First-principles data

H atom transfer from adsorbed AlH2I to the Al-terminated Al3Ta(110) surface, leaving AlHI* was studied in optB88-vdW//rev-vdW-DF2 (remark: this method puts whole depositions too far uphill), where its reaction energy (each species adsorbed separately) equals 0.73 eV. Within optB88-vdW//rev-vdW-DF2, CH3CH(CH2)CH3 ligand loss from adsorbed Al(CH3CH(CH2)CH3)(acac) giving surface-bound Al(acac) and CH3CH(CH2)CH3 species on RhAl(110) (Al/Rh-terminated) (acac: acetylacetonate) (remark: this method puts whole depositions too far uphill) is found to have a reaction energy (each species adsorbed separately) of 0.30 eV. Within r2SCAN+rVV10, the reaction Ru(tmm)(CO)3 → Ru(tmm)(CO)2* + CO* (Ru(tmm)(CO)3 = tricarbonyl(trimethylenemethane)ruthenium) at a full inhibitor layer of butanethiol (bound by BuSH → C4H9S* + ½ H2; 6.1 per nm²), less one molecule per cell, on bare Cu(111) (1.48 nm² cell) (remark: not checked against measurements; the inhibitors move aside, over an unknown barrier) is found to have a reaction energy (from the separated reactants to the adsorbed products) of 1.97 eV. Within rev-vdW-DF2, the reaction MoO2I2* + B* → MoO2I* + BI* on Mo(110) (remark: this method puts whole depositions too far uphill; a bond is so stretched that an adsorbate may be little more than its pieces) is found to have a reaction energy (each species adsorbed separately) of 0.62 eV.